Task: estimate the rev-vdW-DF2 result for a sheet of orthorhombic PdS2 (space group Pbca) (1-layer-thick film) (remark: doubtful: it includes the strain energy of another functional's geometry).
Answer: formation energy from the elements -0.25 eV atom⁻¹

Task: estimate the r2SCAN meta-GGA result for orthorhombic HfTa2C3 (space group Immm).
Answer: formation energy from the elements -0.90 eV atom⁻¹